Task: estimate the r²SCAN result for heavily doped GaAs (F-43m) with 3.7% substitution of Ga by Zn ([Zn] = 8.1×10²⁰ cm⁻³) (periodic array of neutral dopants, at the undoped r2SCAN lattice, site symmetry -43m) (remark: not checked against measurements).
Answer: mean nearest-neighbor distance of Zn 2.431 Å, displacement of Zn from the lattice site 0.00 Å and mean nearest-neighbor distance of the replaced atom in the undoped host 2.454 Å

Q: What does r²SCAN give for GaN:Zn (P63mc, [Zn] = 1.2×10²¹ cm⁻³, 2.78% of Ga sites) (periodic array of neutral dopants, at the undoped r2SCAN lattice, site symmetry 3m) (remark: not checked against measurements)?
A: The mean nearest-neighbor distance of Zn is 2.008 Å, the shortest nearest-neighbor distance of Zn is 2.000 Å, the longest nearest-neighbor distance of Zn is 2.011 Å, the displacement of Zn from the lattice site is 0.02 Å and the mean nearest-neighbor distance of the replaced atom in the undoped host is 1.948 Å.